* SiO2 (101) (P41212) with an orthorhombic CuTe (001) overlayer: r²SCAN+rVV10 shortest interfacial contact distance 2.01 angstrom, potential step due to the interface dipole -2.77 eV
* P3121 Te(10-10) on Immm CsS(011): r²SCAN+rVV10 with HSE06 band edges valence band discontinuity ΔE_v (positive if higher in Te) 0.201 eV, conduction band discontinuity ΔE_c (positive if higher in Te) -2.09 eV
* Pb0.5Ca0.5ZrO3/PbSnO3 interface, strained to Ba0.5Pb0.5HfO3 (001): a dielectric-dependent hybrid+SOC (remark: this method failed a lab check: barrier for electrons) conduction band discontinuity ΔE_c (positive if higher in PbSnO3) -1.85 eV
* monolayer HfSe3 stacked on monolayer GaS: HSE06 with r²SCAN's spin-orbit shift calculated E_g(GaS) 3.30 eV, calculated E_g(HfSe3) 1.05 eV
* cubic ScPtSb (110) with a zinc-blende ZnTe (110) overlayer: r²SCAN+rVV10 work of separation 1.47 J m-2, shortest interfacial contact distance 2.62 angstrom, potential step due to the interface dipole -0.0822 eV
* Ni2B (I4/mcm, no. 140): r²SCAN misfit strain for the best symmetry-preserving match to diamond(001) 2.2 %, minimum coincidence cell area on a diamond(001) substrate for lattice mismatch up to 2% 127 Å², in-plane strain for the best simple symmetry-conserving match to (001)-oriented diamond 2.2 %, film strain on (001) diamond in the best-matching simple epitaxial relationship 2.2 %
* cubic GaSb (110) with a fcc Ag (110) overlayer, coincidence cell 4: r²SCAN+rVV10 (remark: this method failed a lab check: work of separation) work of separation 1.12 J m-2
* hexagonal Cd (10-10)/orthorhombic In4Se3 (010) Schottky contact: r²SCAN+rVV10 with HSE06 band edges (remark: this method failed a lab check: a barrier's change between two metals on one substrate) barrier height Φ_Bn 0.00381 eV, barrier height Φ_Bp 0.619 eV
* amorphous TiO2 on 4H-SiC: r²SCAN with hybrid band edges (remark: a learned potential made the glass) valence-band offset ΔE_v (hole barrier) 1.80 eV
* monoclinic BaBiO3 (010) with a tetragonal MoSi2 (101) overlayer: r²SCAN+rVV10 shortest interfacial contact distance 1.64 angstrom, potential step due to the interface dipole 0.594 eV
* a-SiO2/(Sc,Y)O_x/a-HfO2 (Sc:Y = 75:25 in the interlayer): r²SCAN (remark: a learned potential made the glass) ΔV_th -0.136 V, thickness added by the inserted layer 2.21 angstrom, E_form per cation w.r.t. crystalline oxide 0.161 eV
* monolayer MoTe2 on a Co (10-10) electrode: r²SCAN+rVV10 with HSE06 band edges (remark: this method failed a lab check: a barrier's change between two contacts, against spectra) barrier height Φ_Bn 0.587 eV, barrier height Φ_Bp 0.789 eV
* C15 NdPt2 (110)/cubic ZnSe (110) Schottky contact: r²SCAN+rVV10 with HSE06 band edges (remark: this method failed a lab check: a barrier's change between two metals on one substrate; 4f levels left out) barrier height Φ_Bn 0.867 eV, barrier height Φ_Bp 1.47 eV
* Fm-3m Al(110) on P21/c La2Si2O7(011), fit 3: r²SCAN+rVV10 (remark: this method failed a lab check: work of separation) work of separation 0.726 J m-2
* perovskite YScO3 (100) with a trigonal Sc2C (01-11) overlayer: r²SCAN+rVV10 shortest interfacial contact distance 1.97 angstrom, potential step due to the interface dipole 0.412 eV
* CdTe0.25S0.75/In0.5Al0.1875Ga0.3125As interface, strained to Cd0.25Mg0.75Se (110): HSE06+SOC valence band discontinuity ΔE_v (positive if higher in CdTe0.25S0.75) -0.692 eV, calculated E_g(CdTe0.25S0.75) 1.42 eV, calculated E_g(In0.5Al0.1875Ga0.3125As) 0.672 eV
* monolayer PtS2 stacked on monolayer MoTeS: HSE06 with r²SCAN's spin-orbit shift calculated E_g(MoTeS) 1.49 eV, calculated E_g(PtS2) 2.62 eV
* antifluorite K2Te (110) with an AlB2-type YSi2 (10-10) overlayer: r²SCAN+rVV10 shortest interfacial contact distance 2.82 angstrom, potential step due to the interface dipole 1.61 eV
* fcc Ag (111)/cubic MgAl2O4 (111) Schottky contact, coincidence cell 3: r²SCAN+rVV10 with HSE06 band edges (remark: this method failed a lab check: a barrier's change between two metals on one substrate) barrier height Φ_Bn 4.09 eV, barrier height Φ_Bp 3.18 eV
* orthorhombic KO (010) with a cubic TiN (100) overlayer, coincidence cell 2: r²SCAN+rVV10 (remark: this method failed a lab check: work of separation) work of separation 0.425 J m-2
* monolayer InOCl stacked on monolayer PtSTe: HSE06 with r²SCAN's spin-orbit shift calculated E_g(PtSTe) 1.23 eV, calculated E_g(InOCl) 4.25 eV
* Tl (0001) on top of zircon-type YPO4 (100): r²SCAN+rVV10 with HSE06 band edges barrier height Φ_Bn 3.04 eV
* orthorhombic Co2Si (001)/monoclinic Ta2O5 (100) Schottky contact: r²SCAN+rVV10 with HSE06 band edges (remark: this method failed a lab check: a barrier's change between two metals on one substrate) barrier height Φ_Bn 0.475 eV, barrier height Φ_Bp 4.21 eV
* tetragonal LiOH (001) with a cubic LaPd3 (110) overlayer: r²SCAN+rVV10 (remark: this method failed a lab check: work of separation) work of separation 0.671 J m-2
* zinc-blende AlSb (110) with a cubic CdSe (110) overlayer: r²SCAN+rVV10 work of separation 1.28 J m-2, shortest interfacial contact distance 2.44 angstrom, potential step due to the interface dipole -0.00529 eV
* tetragonal Cu2CdGeSe4 (001) with a fcc Ni (100) overlayer: r²SCAN+rVV10 shortest interfacial contact distance 2.31 angstrom, potential step due to the interface dipole 0.104 eV
* hexagonal GaN (10-10) with a cubic ScN (100) overlayer: r²SCAN+rVV10 work of separation 1.23 J m-2, shortest interfacial contact distance 2.11 angstrom, potential step due to the interface dipole -1.18 eV
* cubic SrO (100) with a cubic ZrN (100) overlayer: r²SCAN+rVV10 shortest interfacial contact distance 2.12 angstrom, potential step due to the interface dipole 1.51 eV
* fcc Al (100) with a NaCl-type ThGe (100) overlayer: r²SCAN+rVV10 work of separation 1.79 J m-2, shortest interfacial contact distance 2.55 angstrom, work function difference (ThGe minus Al) -0.602 eV
* hexagonal TaB2 (0001)/palmierite-type Ba3P2O8 (0001) Schottky contact: r²SCAN+rVV10 with HSE06 band edges (remark: this method failed a lab check: a barrier's change between two metals on one substrate) barrier height Φ_Bn 6.19 eV, barrier height Φ_Bp 0.871 eV
* orthorhombic FeSe2 (010) with a hexagonal Zr (0001) overlayer, coincidence cell 3: r²SCAN+rVV10 (remark: this method failed a lab check: work of separation) work of separation 3.50 J m-2
* Ag(111) on Bi2O3(−101) (bismite structure): r²SCAN+rVV10 (remark: this method failed a lab check: a work of adhesion's change between two substrates) work of separation 0.640 J m-2, effective work of adhesion min(W_sep, 2γ_metal) 0.637 J m-2, contact angle θ 119 deg